Calculated properties

CH$_3$CH(CH$_3$)OH* → CH$_3$CH(CH$_3$)O* + H* on Rh(111) precovered with 3.0 CH$_2$CHCH$_2$/nm², 1.01 nm² cell | optB88-vdW//rev-vdW-DF2 (remark: the same calculation in rev-vdW-DF2 missed its lab check on clean surfaces' barriers; it binds differently on the clean surface) | E$_{TS}$(covered) − E$_{TS}$(clean), both relative to the gas phase 0.04 eV
Ru(acac)2(CO)$_2$* → Ru(CH$_3$C(O)CHC(CH$_2$)O)(acac)(CO)$_2$* + H* on Ru(10$\bar{1}$5) with 4.1 CH$_3$ nm⁻² preadsorbed, 1.69 nm² cell, acac: acetylacetonate | rev-vdW-DF2 (remark: this method missed its lab check on clean surfaces' barriers; it binds differently on the clean surface) | E$_{TS}$(covered) − E$_{TS}$(clean), both relative to the gas phase 1.26 eV
breakup of surface-bound Al(CH$_3$)$_3$ into adsorbed Al(CH$_3$)$_2$ and CH$_3$ fragments on the (321) face of molybdenum already carrying 3.6 N(CH$_3$)$_2$ per square nanometer, 1.11 nm² cell | optB88-vdW//rev-vdW-DF2 (remark: the same calculation in rev-vdW-DF2 missed its lab check on clean surfaces' barriers; the layer rearranges into a higher form than its reference, and a lower one may exist; the clean surface's value is doubtful) | E$_{TS}$(covered) − E$_{TS}$(clean), both relative to the gas phase 1.85 eV
breakup of surface-bound Ir(CH$_2$CHCH$_2$)$_3$ into adsorbed Ir(CH$_2$CHCH$_2$)$_2$ and CH$_2$CHCH$_2$ fragments on the (111) face of iridium already carrying 3.7 NH per square nanometer, 1.61 nm² cell | optB88-vdW//rev-vdW-DF2 (remark: the same calculation in rev-vdW-DF2 missed its lab check on clean surfaces' barriers; counts from the reactant's rearranged layer; the top may be too high, as its layer is in a higher form than the reactant's; the search may have missed a lower arrangement of the layer; DFT didn't follow the whole path; the saddle is mainly another motion than the bond's breaking; it binds differently on the clean surface; the clean surface's value is doubtful) | E$_{TS}$(covered) − E$_{TS}$(clean), both relative to the gas phase 1.18 eV
reaction Ni(dmap)2* → Ni(CH3N(CH3)CH2C(CH3)O)(dmap)* + H* on Ni/Si-terminated NiSi(111) precovered with 7.8 Ni per nm², 1.54 nm² cell, dmap: 1-dimethylamino-2-propoxide | optB88-vdW//rev-vdW-DF2 (remark: the same calculation in rev-vdW-DF2 missed its lab check on clean surfaces' barriers; the barrier may be too high, as the path starts above the reactants' lowest state; the clean surface was searched harder than the layer; it binds differently on the clean surface) | E$_{TS}$(covered) − E$_{TS}$(clean), both relative to the gas phase 0.74 eV